Simulation summary

Crystal	System	Theory	Remark	Isotropic hyperfine parameter A_iso of ¹⁴N [MHz]	¹⁴N anisotropic hyperfine constant b (A∥ = a + 2b) [MHz]	¹⁴N NQCC [MHz]	Nuclear quadrupole coupling asymmetry η	Spin density integrated over the atom's Voronoi cell [electrons]	Integrated s spin density inside the atomic PAW sphere [electrons]
hexagonal BN	nitrogen-on-boron antisite defect next to a nitrogen-on-boron antisite defect, at the measured lattice, charge -1, spin 1/2, about C1 symmetry, nucleus: N with 2 N at 1.42 Å, part of the defect and with the most spin	HSE06	a lower, rearranged state exists	49.5	35.4	5.03	0.26	0.575	0.024